With HISS, we obtain for a neutral Ni-on-Si antisite in Ca3Ni4Si4 [I-43m] (33-atom cell) (remark: doubtful: the average over energy may be far from the value at the Fermi level itself, and can even change the other way) a density of states within about 0.4 eV of the Fermi level of 0.402 states/eV per atom.
With HSE06+SOC, we obtain for the neutral fluorine vacancy in barium hexafluorostannate (BaSnF6) [Fm-3m] (32-site supercell) a calculated widest gap near the Fermi level of 3.836 eV, a calculated gap between filled and empty levels of 1.944 eV, a net spin moment of the cell of 1 μB, a largest spin moment on one atom of 0.408 μB and a largest orbital moment on one atom, in size of 0.003 μB.
With DFT (r2SCAN), we obtain for CaRbBrI2(010) surface [P2_1/m] (6.9 Å thick film) an ionization potential of 6.19 eV.
Calculations on Sb substituting for Al in Pt3Al [P4/mbm] (1 in 8) with optB88-vdW (remark: doubtful: it includes the strain energy of another functional's geometry) yield a substitution energy of 2.48 eV.
With rVV10, we obtain for phosphorus incorporated on the sulfur sublattice in Zr3SSe4Te [P3m1] (1 out of 4) a substitution energy of 1.88 eV.
Calculations on Ag4Zr(001) surface [Immm] (21.8 Å thick film) with DFT (r2SCAN) yield a density of states within about 0.2 eV of the Fermi level of 0.438 states/eV per atom.
With hybrid DFT (HSE06), we obtain for W4Ta5(110) surface [I4/mmm] (20.5 Å thick film) a calculated band gap of 0.00 eV.
Calculations on lead incorporated on the tin sublattice in pirquitasite (AZTS) [I-4] (1 out of 4) with SCAN (remark: doubtful: it includes the strain energy of another functional's geometry) yield a substitution energy of 1.08 eV.
Calculations on I substituting for S (site 3 of 4) in a sheet of WReS4 (1 in 24) with DFT (PBEsol) (remark: doubtful: a missing or small moment may come from starting with too little spin, or none) yield a work function of 5.53 eV.
Calculations on the (100) surface of Ni8SnAs2 [P-1] (8.2 Å film) with HSE12s (remark: doubtful: it includes the strain energy of another functional's geometry) yield a surface energy of 1.49 J/m2.
With DFT (PBEsol), we obtain for zinc incorporated on the germanium sublattice in germanium(IV) selenide (GeSe2) [I-42d] (1 out of 10) (remark: doubtful: the moment doesn't fit the electron count, so bands are partly filled on this k-mesh) a net spin moment of the cell of 1.064 μB and a largest spin moment on one atom of 0.093 μB.
Calculations on the neutral platinum vacancy (next to 4 Co, 3 Fe and 5 Pt) in Pt2CoFe [Cm] (supercell size: 36 atoms, reference: pure elements) with MACE-MPA-0 (machine-learned potential) yield a formation energy of 1.92 eV.
With hybrid DFT (HSE06), we obtain for L12 Rh3Sc(311) surface (4.7 Å thick film) a calculated band gap of 0.00 eV.
With DFT (r2SCAN), we obtain for AlGaIrCa(11-20) surface [R3m] (4.3 Å thick film) a surface energy of 1.20 J/m2.
Calculations on phosphorus incorporated on the arsenic sublattice (5-fold site) in Ni3Ca2As4 [P4mm] (1 out of 16) with DFT (PBEsol) yield a density of states within about 0.4 eV of the Fermi level of 0.546 states/eV per atom.
Calculations on SnAuPd3(001) surface [C2/c] (6.9 Å thick film) with DFT (r2SCAN) yield a mean distance to the nearest neighbour of 2.738 Å, a distance between the film's outermost nuclei of 4.806 Å and a shortest distance between two atoms of 2.692 Å.